Calculated properties

amorphous HfO2 surface with an OH density of 6.7 nm⁻², reaction [C4H9O3P]H* + Hf(OtBu)4 → [C4H9O3P]Hf(OtBu)3* + tBuOH (Hf(OtBu)4 = tetrakis(tert-butoxo)hafnium) at a full inhibitor layer of butylphosphonic acid (bound by BuPO3H2 + OH* → PC4H10O3* + H2O; 3.3 per nm²), less one molecule per cell,, 1.19 nm² cell / r2SCAN+rVV10 (remark: one patch of a glass that a learned potential made) / reacting H-O distance at the transition state (shorter of two): 1.08 Å / reacting H-O distance at the transition state (longer of two): 1.37 Å / reacting Hf-O distance at the transition state (shorter of two): 2.09 Å / reacting Hf-O distance at the transition state (longer of two): 2.83 Å
amorphous SiO2 surface with an OH density of 4.1 nm⁻², reaction [C3H8Si]H* + RuO4 → [C3H8Si]ORuO2(OH)* at a full inhibitor layer of (dimethylamino)trimethylsilane (bound by SiMe3(NMe2) + H* → SiC3H9* + C2H7N; 2.8 per nm²), 1.45 nm² cell / r2SCAN+rVV10 (remark: an unconfirmed saddle; one patch of a glass that a learned potential made; the slab has a lower form) / reacting H-O distance at the transition state: 1.15 Å / reacting C-O distance at the transition state: 2.15 Å / reacting C-H distance at the transition state: 1.44 Å